DFT results

MoO2Cl2 adsorbed on a full inhibitor layer of butyltrihydroxysilane (bound by Si(nBu)(OH)3 + H* → SiC4H11O2* + H2O; 2.8 per nm²) on amorphous SiO2 with 4.1 OH per nm² (1.45 nm² cell, gas at 10 Pa) was studied in transition-state theory on ωB97M-V//r2SCAN+rVV10 (remark: not checked against measurements; one patch of a glass that a learned potential made; the slab has a lower form; with estimated vibrations), where its base-10 logarithm of the equilibrium fractional coverage of the intact adsorbate at 400 °C, without reactions equals -6.0.